Calculated properties

crystal, space group, case, observed, theory, result
SrRh4Si3, P4/mmm, -, -, r2SCAN meta-GGA, "electrical resistivity due to phonon scattering at room temperature in the direction of highest conductivity, calculated with r²SCAN 16.01 uOhm cm"
cubic GdNiSb, -, -, -, r2SCAN meta-GGA, magnetic moment per atom 0.00 μ_B/atom
CaRh2, Fd-3m, -, -, DFT (PBEsol), shear modulus G 55 GPa; Young's modulus 147 GPa
NiGeO3, R-3, -, -, r2SCAN meta-GGA, "largest site-resolved magnetic moment 1.65 μ_B; magnetisation μ0M 0.00 T; lowest energy among non-FM spin configurations, referenced to FM -4 meV per magnetic atom"
CdIn4Sb4Se, R3m, -, -, r²SCAN+rVV10, crystallographic density Dx 5.64 g/cm³; formation energy ΔEcp relative to the most competing phases 18 meV per atom; cohesive energy 2.87 eV/atom
CsCrV2O7, P2/c, -, -, r²SCAN+U, E_f -2.39 eV/atom
Bi2NiO6, P42/mnm, "temperature: 300, mass of: Ni, mass: 209.0", -, "Boltzmann equation in r²SCAN+U, with Ni's mass set to 209", "mean relative phonon linewidth at room temperature (BTE, r2SCAN+U, one element's mass changed) 1.14 %; κC/(κP + κC) at room temperature (phonon BTE, r2SCAN+U, mass substitution on one element) 2.08 %; relative contribution of four-phonon processes to the scattering of heat-carrying modes at room temperature, from the r²SCAN+U Boltzmann transport equation with the atomic mass of one element modified 8.5 %; phonon mean free path at 50% cumulative lattice thermal conductivity at room temperature (BTE, r2SCAN+U, one element's mass changed) 48.1 nm"
Cu2GeTe2S, Cmc2_1, -, -, r2SCAN meta-GGA, E_f -0.16 eV/atom
Mg2Pt, I4/mcm, -, -, "the Boltzmann equation for a metal (r²SCAN, scaled by Ziman's formula, with PBEsol's spin-orbit correction)", "r2SCAN Ziman electron-phonon resistivity at 77 K, SOC-corrected where applicable 1.85 uOhm cm"
Mn5Co3, Cmmm, -, -, r²SCAN+rVV10, largest site-resolved magnetic moment 3.33 μ_B; magnetisation μ0M 1.69 T; absolute DOS spin polarization at EF 87 %
TlY5Te5, C2/m, -, -, r2SCAN meta-GGA, crystallographic density Dx 6.02 g/cm³; formation energy ΔEcp relative to the most competing phases -3 meV per atom; cohesive energy 4.56 eV/atom; N(EF) 0.10 per eV per atom
Cu5Sn2Te7, C2, -, -, "r²SCAN, from the optical spectrum", plasma frequency ωp of the free electrons 2.31 eV
Sc3Te2S2, R-3m, -, -, r2SCAN meta-GGA, crystallographic density Dx 4.51 g/cm³; formation energy ΔEcp relative to the most competing phases 122 meV per atom; cohesive energy 4.94 eV/atom; N(EF) 0.26 per eV per atom
(201)-oriented LaMg3Ga2 surface, C2/m, -, -, r2SCAN meta-GGA, E_vac − EF 3.02 eV
Li2CaHfF8, I-4, -, -, r²SCAN+rVV10, bulk elastic modulus 86 GPa
In8SiO14, Pmc21, -, -, r2SCAN meta-GGA, computed Kane parameter Ep for the transition across the lowest direct bandgap 0.04 eV
Li5Cu2Ni3O10, P-1, -, -, r2SCAN meta-GGA, cell volume per atom 8.4 A^3/atom
KSeO2F (potassium fluoroselenite), P2_1/m, -, -, BSE on r²SCAN, oxygen K-edge XANES linear dichroic signal 4.66 Mb; redshift of the first oxygen K-edge peak from the conduction band onset by the Bethe-Salpeter equation 3.6 eV
YSn2, Cmcm, -, -, r2SCAN meta-GGA, cell volume per atom 26.4 A^3/atom
ordered Mg0.5Cd0.25Zn0.25S, Pmn2_1, temperature: 300, -, r2SCAN meta-GGA, "lattice contribution to the thermal conductivity at room temperature, maximized over direction (Boltzmann equation, r2SCAN functional) 9.61 W/m-K; direction-averaged phonon thermal conductivity of the isotopically pure crystal at room temperature from the Boltzmann transport equation with r2SCAN 8.29 W/m-K; Γ_4ph/Γ_total of heat-carrying phonons at room temperature (r2SCAN, BTE) 9.3 %; phonon mean free path at which the normalized cumulative κL reaches 0.5 (BTE with r2SCAN, T = 300 K) 176.8 nm; aa component of the lattice thermal conductivity tensor at room temperature (BTE with r2SCAN force constants) 9.61 W/m-K; b-axis lattice thermal conductivity at room temperature from the Boltzmann transport equation with r2SCAN 6.51 W/m-K"
Mg2VN3, Cmc21, -, -, "strained cells' levels (r²SCAN, without spin-orbit coupling)", deformation potential E_def of the valence band 2.9 eV
Rb3NbO4, Pnma, -, -, HSE06 hybrid DFT, computed Eg 5.14 eV
Fe2MoAl, Fm-3m, (110) surface, -, r2SCAN meta-GGA, E_vac − EF 4.72 eV
TiS (titanium(II) sulfide), P-6m2, (20-21) facet, -, r2SCAN meta-GGA, surface energy σ 1.71 J/m²
β-zinc diphosphate, -, -, -, HSE06 hybrid DFT, computed Eg 5.89 eV
Y6CdIn5, Immm, -, -, r2SCAN meta-GGA, magnetic moment per atom 0.00 μ_B/atom
SnSe3, P2_1/m, -, -, "r²SCAN+rVV10, quasi-harmonic to first order", (∂P/∂T)_V at room temperature (r2SCAN) 1.45 MPa/K; r2SCAN-calculated mean Grüneisen constant at room temperature 0.98; r2SCAN-calculated average linear thermal expansivity at room temperature 22.5 ppm/°C
CaNi4In6, I-42m, -, -, isotropic Eliashberg theory in r²SCAN, superconducting transition temperature from isotropic Eliashberg theory 0.0 K
Ca2PdCu, P2_1/m, -, -, r2SCAN meta-GGA, transport spin polarization (negative if minority spins dominate) 0.00 %; lowest Drude plasma frequency in any crystal direction 3.31 eV; largest principal value of the plasma frequency tensor 5.04 eV; ρ0λ 19.4 10⁻¹⁶ Ω m²; best-axis resistivity scaling figure of merit ρ0 × λ 14.1 10⁻¹⁶ Ω m²; ρλ along the worst axis 29.3 10⁻¹⁶ Ω m²
(332)-oriented Mg4CuIn surface, I422, -, -, r2SCAN meta-GGA, E_vac − EF 3.82 eV
w-aluminum nitride, -, -, "band gap = 6.2 eV (2H, 300 K), density = 3.25 g/cm³ (wurtzite, 300 K)", HSE06 hybrid DFT, computed lowest direct bandgap 5.62 eV; crystallographic density Dx 3.28 g/cm³; formation energy ΔEcp relative to the most competing phases -1506 meV per atom
chalcopyrite CuGaSe2, I-42d, (110) surface, -, r2SCAN meta-GGA, surface energy σ 0.42 J/m²